A (1 0 0) slab of CaIr2GaSi (calcium iridium gallium silicide) (P4/nmm) (8.2 Å thick film) was studied in PET-MAD-S 1.6 (machine-learned potential), where its surface energy σ equals 1.51 J/m^2. A (0 0 1) slab of silver selenate (Fddd) (12.5 Å thick film) was studied in PBEsol, where its surface energy σ equals 0.35 J/m^2. A (1 0 0) slab of MoNi5 intermetallic (Cmmm) (7.1 Å thick film) was studied in r²SCAN, where its surface energy σ equals 2.67 J/m^2. A (1 1 0) slab of Na2LiCoH6 (sodium lithium cobalt hydride) (Fm-3m) (7.4 Å thick film) was studied in r²SCAN, where its surface energy σ equals 0.71 J/m^2. The (100) surface of Zn2SiO4 (I-42m) (11.8 Å film) was studied in HSE06 (remark: doubtful: it includes the strain energy of another functional's geometry), where its surface energy σ equals 0.91 J/m^2. The (001) surface of C54 TiGe2 (Fddd) (4.4 Å film) was studied in r²SCAN+rVV10 (remark: doubtful: it includes the strain energy of another functional's geometry), where its surface energy σ equals 1.61 J/m^2. A (11-20) slab of CNb2Sb (R-3m) (6.5 Å thick film) was studied in PET-MAD-S 1.6 (machine-learned potential), where its surface energy σ equals 1.89 J/m^2. A (1 0 0) slab of Y4Ru3Ni intermetallic (I4/mmm) (4.7 Å thick film) was studied in HSE06 (remark: doubtful: it includes the strain energy of another functional's geometry), where its surface energy σ equals 1.46 J/m^2. Within HSE06, a (1 1 0) slab of Ta3NbC (tantalum niobium carbide) (C2/m) (12.5 Å thick film) (remark: doubtful: it includes the strain energy of another functional's geometry) is found to have a surface energy σ of 3.34 J/m^2. A (1 0 0) slab of ZnIn5Ga4 intermetallic (C2/m) (8.4 Å thick film) was studied in PBEsol (remark: doubtful), where its surface energy σ equals 0.50 J/m^2. The (10-10) surface of Mg3CuAl3Ge2 (P-62m) (17.4 Å film) was studied in r²SCAN-L (remark: doubtful: it includes the strain energy of another functional's geometry), where its surface energy σ equals 0.74 J/m^2. Within r²SCAN+SOC, a (1 1 0) slab of V9Mo2 intermetallic (C2/m) (7.9 Å thick film) (remark: doubtful: it includes the strain energy of another functional's geometry) is found to have a surface energy σ of 2.95 J/m^2. Within PBEsol, the (100) surface of MgAg2TiS4 (I-4) (8.5 Å film) is found to have a surface energy σ of 0.49 J/m^2. A (10-10) slab of Co2AlSi2 (cobalt aluminum silicide) (P-3m1) (10.1 Å thick film) was studied in HSE06 (remark: doubtful: it includes the strain energy of another functional's geometry), where its surface energy σ equals 2.53 J/m^2. The (001) surface of BaAgCrTe3 (P21/m) (9.5 Å film) was studied in HISS (remark: doubtful: it includes the strain energy of another functional's geometry), where its surface energy σ equals 0.35 J/m^2. A (1 0 0) slab of Rb3AuI2 (rubidium gold iodide) (I4/mmm) (10.2 Å thick film) was studied in PBEsol, where its surface energy σ equals 0.17 J/m^2.